First-principles data

[r²SCAN+rVV10] Ag2Hg2CdTe4 (I-42m), (103) facet: surface energy = 0.33 J/m²
[r²SCAN+rVV10] ThTc3C (Pm-3m), (100) facet: surface energy = 2.45 J/m²
[r2SCAN meta-GGA] Zr4WGe3 (P-31m), (0001) facet: surface energy = 1.85 J/m²
[r2SCAN meta-GGA] Zr3Al3N (Fd-3m), (110) facet: surface energy = 1.84 J/m²